## YMnAlS4 (Imma)
DFT-LDA results
remark: not the ground state; doubtful: the moment doesn't fit the electron count, so bands are partly filled on this k-mesh
maximum local spin moment: 4.133 μB

## MnAlTe4 (P2/m), sheet, 2 layers
rev-vdW-DF2+SOC results
maximum local spin moment: 3.029 μB
magnitude of the largest atomic orbital magnetic moment: 0.095 μB

## Cl6ErNa3 (P21/c)
GGA-PBEsol results
maximum local spin moment: 2.842 μB

## AgCl6CrTl2 (C2/m), (010) facet, 10.3 Å thick
GGA-PBEsol results
maximum local spin moment: 2.701 μB